DFT-PBE gives Si₅C₃Ge₂ in I4̄m2, no. 119 (under uniaxial strain of +3.6% in the [001] direction) a volume per atom of 14 Å³/atom.